With HSE06, we obtain for CuTiO3 (copper(II) titanate) (space group P-1) a calculated minimum direct energy gap of 3.584 eV and a maximum site-projected spin moment of 0.731 μB.

Calculations on CsTl2TaSe4 (space group I-42m) with rVV10 yield a calculated minimum direct energy gap of 2.250 eV.